Within r²SCAN on HSE06 geometries, Co on Hf's site in monoclinic HfO2 (P21/c) (charge +2, spin 3/2, about C1 symmetry, nucleus: O with 1 Co at 1.93 Å and 3 Hf at 2.22 to 2.67 Å, 1.93 Å from the atom with the most spin) (remark: a lower, rearranged state exists; the ground state is unsure) is found to have a ¹⁷O CQ of -4.03 MHz and a Voronoi spin population of the atom of 0.176 electrons.
Interstitial O next to interstitial O in α-quartz SiO2 (P3221) (charge 0, spin 1, about C1 symmetry, nucleus: O with 2 Si at 1.60 to 1.61 Å, 2.47 Å from the atom with the most spin) was studied in r²SCAN on HSE06 geometries, where its ¹⁷O CQ equals -6.18 MHz and its Voronoi spin population of the atom equals 0.002 electrons.